DFT results

| crystal | space group | system | theory | theoretical specific capacity for lithium insertion [mAh/g] |
|---|---|---|---|---|
| Ni9 O10 | P-1 | - | derived from the filling of voids (a learned potential's choice of filling) | 39 |
| O3 Sc1 V1 | Ibca | element: Li | r²SCAN+U | 23 |
| Magnéli phase V5O9 | - | - | r²SCAN+U | 66 |
| B-phase VO2 | - | - | r²SCAN+U | 79 |
| SrNi2(AsO4)2 | R-3 | - | derived from the filling of voids (a learned potential's choice of filling) | 108 |